Simulation summary

Q: What does PBEsol on r2SCAN+rVV10 geometries give for anatase-phase TiO2 in which 1 Zn and 2 Sb replace Ti atoms in a cell of 16 formula units (lowest in energy of the arrangements tried, cell shape and volume relaxed, space group C2, parent anatase cell axes with a ≤ b) (remark: not checked against measurements)?
A: The mean Born effective charge of Sb along a is 5.94 e, the mean Born effective charge of Sb along b is 5.94 e, the mean Born effective charge of Sb along c is 4.90 e, the mean Born effective charge of Ti along a is 6.11 e, the mean Born effective charge of Ti along b is 6.11 e and the mean Born effective charge of Ti along c is 5.51 e.

Q: What does B3LYP-D4/C-PCM give for the transition state in the aqueous cleavage of the Ga-N bond of Ga(OH)F(H2O)-NHGa(OH)2(H2O) (a cluster model of GaN) by water (3 further explicit waters, in pure water, hydrolysis; at this point: Ga-N breaks)?
A: The Ga-N distance (bond to the leaving group) is 3.003 Å and the magnitude of the imaginary frequency is 90 cm-1.

Q: What does r2SCAN on r2SCAN+rVV10 geometries give for a surface N atom (bonded to 2 H and Ga, and to Mo of the adsorbate; donating an H bond to N; level with the adsorbate-free surface's top heavy atom) beside intact adsorbed MoO2Cl2 on GaN(10-10) with coadsorbed NH2 and H, one on each first-layer Ga and N atom, respectively (adsorbed at an areal density of 1.01/nm²)?
A: The Bader charge of N (ground state) is -1.35 e and the Bader charge of N (with the core hole, counting its charge) is -1.31 e.

Q: What does r2SCAN+rVV10 give for CoCp2 adsorbed on Si0.5Ge0.5(100), with OH on each dimer's Si and H on its Ge, on alternate sides of the row (adsorbed without dissociation, 0.82/nm²) (remark: not checked against measurements; one random arrangement of the alloy)?
A: The adsorption energy (negative if bound) is -0.78 eV.